Calculated properties

* Sb₄Te₃ (space group No. 164): r2SCAN+rVV10 E_f -0.09 eV atom⁻¹
* lanthanum tin oxide La₂SnO₄ (space group No. 4): r2SCAN+rVV10 E_f -3.04 eV atom⁻¹
* Mn3Se2S (space group P-3m1): r2SCAN+rVV10 E_f -0.96 eV atom⁻¹
* GeS₅ (space group No. 1): r2SCAN+rVV10 E_f -0.14 eV atom⁻¹
* NiCo2SnO6 (space group R-3): r2SCAN+U+rVV10 E_f -1.38 eV atom⁻¹
* CuGaGeP3 (space group P1): r2SCAN+rVV10 E_f -0.21 eV atom⁻¹
* InZr₂SiN₅ (space group No. 14): r²SCAN E_f -1.23 eV atom⁻¹
* silver gallium aluminum telluride Ag₂GaAlTe₄ (space group No. 82): r²SCAN E_f -0.39 eV atom⁻¹
* calcite-type scandium orthoborate: r²SCAN E_f -3.27 eV atom⁻¹
* Pt2TiGe (space group Pmm2): r²SCAN E_f -0.84 eV atom⁻¹
* Al-Sn-Bi compound AlSn₂Bi (space group No. 2): r2SCAN+rVV10 E_f 0.10 eV atom⁻¹
* La7Ti4OsO21 (space group P-3c1): r2SCAN+U E_f -3.45 eV atom⁻¹
* Hf-In-Ga compound Hf₃In₂Ga (space group No. 107): r²SCAN E_f -0.32 eV atom⁻¹
* MgHg7Te8 (space group F-43m): r2SCAN+rVV10 E_f -0.26 eV atom⁻¹
* tantalum silver silicide Ta₃AgSi (space group No. 127): r²SCAN E_f -0.02 eV atom⁻¹
* barium zinc platinum telluride BaZnPtTe₃ (space group No. 31): r²SCAN E_f -0.91 eV atom⁻¹